* Ti3InC [Cmmm]: MACE-MPA-0 (machine-learned potential) volume 16 Å³/atom
* HfZr4 [Immm], +1% biaxial strain in the (010) plane: r2SCAN+SOC volume 23 Å³/atom
* Ca2Sn3O8 [C2/m, #12], uniaxial strain ∥ [010]: -2%: rigid-ion Morse (force field) volume 14 Å³/atom
* BaScLiSSe2 [Cmcm], +1% biaxial strain in the (100) plane: HISS volume 24 Å³/atom
* TaNbC [Cm, #8]: r²SCAN volume 14 Å³/atom
* Cu2Al3 [I4/mmm, #139]: r2SCAN+SOC volume 14 Å³/atom
* Si7C [Pmm2, #25], uniaxial strain ∥ [010]: -1.2%: PET-MAD-S 1.6 (machine-learned potential) volume 17 Å³/atom
* CdSc2SeTe3 [P1, #1]: HSE06 volume 36 Å³/atom
* Y2Ir2Cu [Immm, #71]: PET-OMat-S (machine-learned potential) volume 20 Å³/atom
* Co2PtGa3 [P4/mmm]: SevenNet-0 (machine-learned potential) (remark: doubtful: it relaxed to a cell whose proportions differ from the given one's by over 8%) volume 13 Å³/atom
* Na4AgI5 [Immm]: vdW-DF3-opt1 volume 31 Å³/atom
* Mo2AlSb3 [P-4m2, #115]: PBEsol volume 19 Å³/atom